First-principles data

An O atom (bonded to 3 Ga; 3.67 Å from the defect) at interstitial H (charge +1; as a hydroxyl; nearest metals Ga at 2.3 Å, Ga at 2.4 Å, Ga at 2.7 Å, Ga at 3.0 Å and Ga at 3.0 Å) in amorphous In-Ga-Zn oxide (In:Ga:Zn = 1:4:1) was studied in HSE06 on r²SCAN geometries (remark: such values missed their lab check; a learned potential made the glass), where its ¹⁷O quadrupolar coupling constant C_Q equals 4.98 MHz.
Within r²SCAN with semicore states, an O atom (bonded to 4 In at 2.07 to 2.36 Å) in non-crystalline In-Ga oxide of metal composition In:Ga = 3:1 (non-defective cell, melt-quench realization 8) (remark: such values missed their lab check; a learned potential made the glass) is found to have a ¹⁷O quadrupolar coupling constant C_Q of -1.54 MHz.